Formula, System, Theory, Remark, Result
acid dissociation [FeCl2(H2O)4]⁺(aq) ⇌ [FeCl2(OH)(H2O)2](aq) + H2O + H⁺(aq), -, r2SCAN-D4/SMD//B3LYP-D4 with no outer waters and a literature proton hydration energy, the same calculation in ωB97M-V/SMD missed its lab check; the method's mean absolute error on like measurements is 4.0 log units, −log K_a at 25 °C 0.0
gas-phase dissociative electron attachment e⁻ + Si(NHSiMe3) → Si + NHSiMe3⁻, -, PBE0-D3(BJ)//ωB97X-D3(BJ), not checked against measurements, 0 K thermochemical threshold energy 2.91 eV
a Si dangling bond (backed by two O and one Ge) near the interface of SiO2 on Ge(001), 1.1 Å into the amorphous SiO2 from interface 2, hybrid DFT (HSE06), one site in one model; one charge is only metastable; a nearby site is lower; a lower state of another sort isn't counted; this method missed its lab check, Fermi energy relative to the Ge VBM at which charge states +1 and 0 are equally stable 1.22 eV; Fermi energy relative to the Ge VBM at which charge states 0 and -1 are equally stable 0.93 eV
clean Ru(0001) surface, "inhibitor layer of methanesulfonic acid (bound by MeSO3H → CH3SO3* + ½ H2), 1.57 nm² cell", RPBE//r2SCAN+rVV10, r2SCAN+rVV10 missed its lab check on layers' densities and losses, "saturation packing density, limited by available sites or by a loss of over 1.4 eV in energy gain relative to the first molecule 4.4 molecules per nm²"